DFT results

harmonic transition-state theory on r2SCAN+rVV10//rev-vdW-DF2 run on the reaction MoO2Br2* + BH2* → MoO2Br* + BH2Br* on Mo(111) (remark: the same calculation in rev-vdW-DF2 missed its lab check on barriers; only an estimate, as no saddle converged; a reactant or product has no intact minimum) finished: log10 k_fwd (s⁻¹ per site, unit coverages) at 200 °C = -5.7, log10 k_fwd (s⁻¹ per site, unit coverages) at 300 °C = -2.5, log10 k_fwd (s⁻¹ per site, unit coverages) at 400 °C = -0.2
harmonic transition-state theory on RPBE//rev-vdW-DF2 run on reaction Ti(N(CH3)2)2Cl2* → Ti(N(CH3)2)Cl2* + N(CH3)2* on Si-terminated C54-TiSi2(111) (remark: the reactant is unbound in this method, so this means little) finished: log₁₀ of the forward rate constant kf (s⁻¹) at 200 °C = 11.2, log₁₀ of the forward rate constant kf (s⁻¹) at 300 °C = 11.6, log₁₀ of the forward rate constant kf (s⁻¹) at 400 °C = 11.9
hybrid DFT (HSE06) run on monoclinic gallium oxide, mercury incorporated on the gallium sublattice (HgGa), Ga site with 6 O ligands, mean bond length 2.00 Å, net spin moment 2 μB when the charge is +1 and 1 μB when it is 0 (remark: such energies were too low in their lab check) finished: vertical emission energy for recombination of a conduction band electron with the defect in charge state +1 = 2.22 eV, optical ionization energy (vertical) for electron detrapping from charge 0 = 3.88 eV
r2SCAN+rVV10 run on Zr lattice-matched in-plane to an Ta(100) substrate (remark: this method missed its lab check on wetting) finished: differential formation energy per atom of monolayer 1, unstrained bulk metal reference (wetting if negative) = -0.84 eV, ΔEf (ML 2) per atom vs. unstrained bulk metal = 0.30 eV, ΔEf (ML 3) per atom vs. unstrained bulk metal = 0.01 eV, energy per unit area to cover the bare substrate with one monolayer taken from the bulk metal = -1.23 J/m^2, cohesive energy per atom of the first monolayer on the substrate, including film–substrate bonding, vs. free atoms (positive = bound) = 6.79 eV, energy of the substrate-capped first monolayer relative to the uncapped overlayer, per film atom = 1.57 eV
ωB97M-V/C-PCM//B3LYP-D4 with no outer waters run on ligand exchange [Hf(OH)₄(H₂O)₂] + C₄H₆O₆ → [Hf(C₄H₃O₆)(OH)(H₂O)₃] + 2 H₂O in water, ligand, in any protonation state: L-tartrate (remark: not checked against measurements, and ωB97M-V/SMD's mean absolute error on binding constants is 8.1 log units) finished: log_10 K (25 °C) = 8.2
LAK on r2SCAN geometries run on a-InGaZnO (In:Ga:Zn = 3:1:1), O atom (bonded to 4 In; 3.53 Å from the defect) at interstitial H (charge +1; as a hydroxyl; nearest metals In at 2.6 Å, In at 2.7 Å, Zn at 2.9 Å, In at 2.9 Å and In at 3.1 Å) (remark: such values missed their lab check; a learned potential made the glass; the sign means little, as η is near 1) finished: ¹⁷O QCC (C_Q) = -2.32 MHz
DFT (LDA) run on magnesium and zirconium co-doped GaN, rocksalt phase, at 16.7% and 16.7% of the cation sites, respectively, relaxed lattice parameters and positions (zero stress), one Ga₃₂Mg₈Zr₈N₄₈ SQS, no configurational averaging (remark: the same calculation in r2SCAN+rVV10 missed its lab check) finished: energy relative to the wurtzite-type (B4) structure = 370.2 meV per formula unit
transition-state theory on r2SCAN+rVV10 run on bare Cu(111) slab, Mo(CO)6 adsorbed, simulation cell cross-section 0.88 nm² finished: activation energy of non-dissociative desorption at 250 °C (Arrhenius) = 0.61 eV, log₁₀ of the Arrhenius prefactor for desorption of the intact molecule, in s⁻¹, at 250 °C = 17.1, log10 of the rate constant for non-dissociative desorption in s⁻¹ at 150 °C = 9.8, log10 of the rate constant for non-dissociative desorption in s⁻¹ at 250 °C = 11.2, log10 of the rate constant for non-dissociative desorption in s⁻¹ at 350 °C = 12.2, log10 of the rate constant for non-dissociative desorption in s⁻¹ at 450 °C = 12.8
rev-vdW-DF2 on r2SCAN+rVV10 geometries run on one H2O molecule on free-standing pristine monolayer 1H-MoS2 (remark: r2SCAN+rVV10 missed its lab check on the few such cases measured) finished: Ead at the equilibrium physisorption distance (negative means bound) = -0.135 eV
r2SCAN+rVV10 run on single Pt atom on a pristine 2D GaSe sheet, one monolayer thick and freestanding (remark: not checked against measurements) finished: Eb for penetration through the sheet, from the most stable site = 2.11 eV
r2SCAN with a full core hole run on InGaZnO₄ (amorphous), O atom (neighbours In at 2.11 Å (which has 5 O), In at 2.12 Å (5 O), In at 2.13 Å (5 O); 2.81 Å from the defect) at an O vacancy (charge 0; the missing O was bonded to 1 In, 1 Ga and 1 Zn; nearest metals Ga at 1.7 Å, Zn at 1.8 Å, In at 2.4 Å, Zn at 3.2 Å and In at 3.4 Å), spectral broadening 1 eV, measured ZnO peak used as the energy calibration standard (remark: such values missed their lab check; a learned potential made the glass) finished: oxygen K-edge XAS onset (0.25 Mb cross-section threshold) = 531.25 eV, intensity-weighted mean energy of the O K-edge absorption (528–548 eV) = 538.32 eV, O K-edge XANES peak energy (peak 1 of 4) = 532.7 eV, O K-edge NEXAFS peak energy (2nd peak out of 4) = 535.8 eV, energy of the 3rd of 4 peaks in the O K-edge XAS spectrum = 539.5 eV, position of the 4th of 4 absorption peaks at the O K edge = 544.3 eV
r2SCAN on r2SCAN+rVV10 geometries run on hydrogenated amorphous silicon carbonitride (SiCN:H) with 39% H (modelled as Si36N22C28H54), reaction Si-H + H2 → Si-H + H2 of one molecule with one Si-H bond, at one 1.49 Å bond picked as typical, with the attacked Si bonded to 1 H, 1 N and 2 C, and the leaving H to 1 Si (remark: not checked against measurements; the glass is a bond-switching model) finished: energy of the molecular precursor state relative to the gas-phase molecule plus the empty glass = 0.12 eV
scalar-relativistic LDA run on isolated neutral Cr–La diatomic system, lowest-energy state found, zero impact parameter, as a function of c.m. collision energy (remark: not checked against measurements) finished: r_min(E = 1000 eV) = 0.614 Å, r_min(E = 3000 eV) = 0.4411 Å
DD-RSH-CAM run on zinc-blende Ge₀.₅Si₀.₅, tungsten interstitial (Wᵢ) finished: dNN(W–Si) at q = +1 = 2.40 Å, dNN(W–Si) at q = 0 = 2.41 Å
harmonic transition-state theory on RPBE//rev-vdW-DF2 run on reaction Ir(CH2CHCCH2)(Cp)* → Ir(Cp)* + CH2CHCCH2* on Ir(111) finished: log₁₀ of the forward rate constant kf (s⁻¹) at 200 °C = 11.7, log₁₀ of the forward rate constant kf (s⁻¹) at 300 °C = 11.9, log₁₀ of the forward rate constant kf (s⁻¹) at 400 °C = 12.0, common logarithm of the rate constant of the back reaction in s⁻¹ per site, at 300 °C and unit coverages = 6.7
DFT (LDA) run on yttrium- and titanium-doped Pca2_1 Hf₀.₅Zr₀.₅O₂ with the two dopants on 6.25% and 3.12% of the cation sites respectively and 1.56% of the O sites vacant for charge compensation, zero stress, single Zr₁₅Hf₁₄Y₂TiO₆₃ SQS, homogeneous polarization switching via the tetragonal phase (remark: not checked against measurements) finished: polarization switching barrier = 27.3 meV per formula unit, energy of the switched state relative to the initial state, with the dopant sites unchanged = 1.9 meV per formula unit, ½ΔP on switching, c-axis component = 51.0 μC/cm2
DFT (PBEsol) run on aluminum- and fluorine-doped HfO₂ in the nonpolar Pbcn o-phase (3.12% of cation sites and 1.56% of anion sites, respectively), relaxed lattice parameters and positions (zero stress), one Hf₃₁AlO₆₃F SQS, no configurational averaging (remark: not checked against measurements) finished: shortest cell edge in the pseudocubic setting = 4.895 Å, median of the three pseudocubic lattice parameters = 5.185 Å, longest pseudocubic lattice constant = 5.701 Å
rev-vdW-DF2//r2SCAN+rVV10 run on initially bare GaAs(110), after adsorbing 4.4 Cl per nm², removal of one surface atom as AsCl3(g), 1.35 nm² cell (remark: not checked against measurements; a rebuilt layer, which a real surface needn't reach; an upper bound) finished: E_rem, lowest value among the sites found, any ligands sourced from the surface = 4.82 eV
RPBE run on an O vacancy near the interface of amorphous Al2O3 on amorphous InGa3Zn2O8, 2.6 Å into the amorphous InGa3Zn2O8 from interface 1, total charge 0, reaction: the O vacancy + H2 → 2 H on its cations (remark: one path at one site in one model; not checked against measurements) finished: IS energy referenced to the separated reactants, neutral site and gas-phase H₂ = 0.85 eV, apparent reaction barrier measured from the isolated neutral site and gaseous H₂ = 1.98 eV, energy of the final state with respect to the neutral site plus free H₂ = 1.04 eV
DFT (r2SCAN) run on amorphous In-Ga-Zn oxide (In:Ga:Zn = 4:2:3), Zn atom (neighbours O at 1.94, 1.96 and 2.24 Å; H at 1.61 Å; nearest metal Zn at 2.57 Å; 1.61 Å from the defect) at interstitial H (charge -1; as H on metal; nearest metals Zn at 1.6 Å, Zn at 2.0 Å, Ga at 2.5 Å, In at 3.2 Å and In at 3.2 Å) (remark: not checked against measurements; a learned potential made the glass; usually not the lowest form at this charge; without the cell's charged background, about 0.2 eV higher per unit of positive charge; with the core hole its sign may differ) finished: initial-state Zn 1s core-level binding energy shift relative to the Zn average in the defect-free film = 0.30 eV, initial-state Zn 1s core-level binding energy shift relative to the same atom in the defect-free structure = -0.04 eV
r2SCAN+rVV10 run on amorphous phase of In₂O₃, reaction In-O + H2O → In-OH + H-O of one molecule with one In-O bond, at one 2.23 Å bond picked as typical, with the attacked In bonded to 6 O, and the leaving O to 4 In at angles of 101°, 103° and 114° to the bond, in the product (remark: a learned potential made the glass; other bonds change too) finished: In(attacked)–O(leaving) distance = 4.25 Å, distance from the molecule-derived O to the attacked In site = 2.37 Å, d(O_molecule–H_transferred) = 2.49 Å, r(leaving O···transferred H) = 0.98 Å
transition-state theory on HSE06-D3(BJ)//r2SCAN+rVV10 run on native copper oxide modeled as Cu₂O(100) with 5.6 bridging OH nm⁻², reaction O-H* + CoCp2 → O-Co(C5H5)* + CpH (CoCp2 = bis(cyclopentadienyl)cobalt), lateral cell area 1.43 nm², under 10 Pa of gas (remark: r2SCAN+rVV10 missed its lab check on sticking probabilities; a spin crossing wasn't calculated; its electronic state is in doubt) finished: Arrhenius activation energy at 250 °C, relative to the adsorbed state = 1.28 eV, log10 k_fwd (k_fwd in s⁻¹, adsorbed reactant) at 250 °C = -0.7, log10 of the reverse rate constant in s⁻¹ at 250 °C = 10.4, log10 of the reactive sticking coefficient at 250 °C = -10.5
DFT (r2SCAN) run on monoclinic ZrO2 (P21/c), Cl on O's site next to F on O's site, in its lowest form at each charge (remark: its two charges lie on unlike sites or axes; not checked against measurements) finished: (2+/+) charge transition level above the VBM = 3.90 eV, d(ET − EV)/dp, +2/+1 level = 12 meV/GPa, pressure derivative of the (+2/+1) level depth below the conduction-band minimum = -11 meV/GPa
r2SCAN+rVV10//rev-vdW-DF2 run on Rh(CH₂CHCH₂)(CO) adsorbed on the Rh (211) facet (remark: the same calculation in rev-vdW-DF2 missed its lab check; the slab's lower magnetic state isn't used) finished: formation energy relative to Rh(s), CH₄(g), H₂O(g) and H₂(g) = 2.58 eV
DFT (r2SCAN) run on YPdSi (Pmmn), r2SCAN structure, axes a < c < b finished: ballistic-limit conductance per cross-sectional area, current crossing the (111) plane = 0.337 ×10¹⁵ S/m²
optB88-vdW//rev-vdW-DF2 run on reaction Ru(chd)(CO)3* + O* → Ru(cyclo[CH2CHCHCHCHCH])(CO)3* + OH* on Ru(0001) precovered with 7.5 O per nm², 1.59 nm² cell, chd: 1,3-cyclohexadiene (remark: the same calculation in rev-vdW-DF2 missed its lab check on clean surfaces' barriers; the clean surface's cell may differ in width) finished: change in transition-state energy from the clean surface, with both energies relative to the gas = 1.54 eV
TASK on r2SCAN geometries run on ZnO (P63mc) at a doping level of 2.6×10²¹ cm⁻³ (6.25% substitution of Zn by Y), periodic dopants in the neutral charge state, lattice vectors of the r2SCAN-relaxed undoped host, spin-orbit effects omitted (remark: the same calculation in HSE06 missed its lab check) finished: Burstein–Moss shift ΔEBM (undoped host, rigid bands, same electron concentration) = 1.948 eV, electron optical mass (pristine host, rigid-band model, same carrier concentration) = 0.559 m₀, unscreened intraband plasma energy ħω_p of the dopant-free host with the Fermi level rigidly shifted to the same electron density = 2.55 eV
r2SCAN+rVV10//rev-vdW-DF2 run on NH₃/TiSi(210) adsorption system (Si-terminated surface, crystal axes chosen so that b < c < a) (remark: the same calculation in rev-vdW-DF2 missed its lab check) finished: surface binding energy of the adsorbate, Eb (negative if bound) = -1.30 eV
hybrid DFT (HSE06) run on zinc-blende aluminum antimonide, silicon interstitial (Siᵢ) (remark: a lower state may be missing; a charge may not be stable; this method missed its lab check on levels) finished: zero-phonon line for hole capture in charge state 0 = 0.95 eV, Franck–Condon relaxation energy on hole trapping by the 0 charge state = 0.29 eV, ⟨ħω⟩ (h⁺ capture, initial q = 0) = 25 meV, lower bound on the Huang–Rhys factor S for hole capture in charge state 0 = 11.5, classical nonradiative hole-trapping barrier (defect charge 0 before capture) = 0.38 eV, emission peak energy for radiative hole capture in charge state 0 = 0.66 eV
r2SCAN+rVV10 run on single Ta atom on freestanding 1T-PtSe₂ monolayer with two Se vacancies at nearest sites on opposite faces, at its final position after adsorption (remark: this method missed its lab check) finished: distance from the sheet's mid-plane = 0.53 Å
LAK on r2SCAN geometries run on F-43m phase of GaAs with Cd-for-Ga substitution at 6.25% of the Ga positions (doping level 1.4×10²¹ cm⁻³), periodic dopants in the neutral charge state, lattice vectors of the r2SCAN-relaxed undoped host, spin-orbit effects omitted (remark: not checked against measurements) finished: Fermi energy below the valence band edge for jellium doping of the pure host to the same hole density = 0.340 eV
r2SCAN with HSE06 band edges run on sellaite (magnesium fluoride), chlorine incorporated on the fluorine sublattice (ClF), μi = μi(pure element) for every species (remark: not checked against measurements) finished: defect formation energy with EF halfway between the VBM and CBM = 3.86 eV, most stable charge state with the Fermi level at midgap = 0.00 e